{"compound": "Ta2WOs", "space_group": "Fm-3m", "method": "PBEsol", "electrical resistivity of a square nanowire 8 nm wide at 300 K [μΩ-cm]": 32.0}
{"compound": "ordered ZrGe0.5Si0.5Te", "space_group": "P-4m2", "method": "PBEsol", "electrical resistivity of a square nanowire 8 nm wide at 300 K [μΩ-cm]": 106.0}
{"compound": "Li4H", "space_group": "Pm-3m", "method": "PBEsol", "electrical resistivity of a square nanowire 8 nm wide at 300 K [μΩ-cm]": 51.8}
{"compound": "B2 TiRu", "space_group": "Pm-3m", "method": "PBEsol", "electrical resistivity of a square nanowire 8 nm wide at 300 K [μΩ-cm]": 23.4}